## UNCl (P4/nmm)
optB86b-vdW+U+SOC results
highest spin magnetic moment among all atomic sites: 1.465 Bohr magnetons
maximum absolute site-resolved orbital moment m_orb: 1.595 Bohr magnetons